First-principles data

| Compound | Symmetry | Case | Theory | Result |
|---|---|---|---|---|
| Au4Bi4O4Se3S | Imm2 | - | r²SCAN | E_mix (ref. AuBiOS and AuBiOSe, both Cmme) 1.949 meV per atom |
| Ti5NbAl6 | Immm | (001) surface, 11.9 Å film | r²SCAN | electron work function 4.04 eV |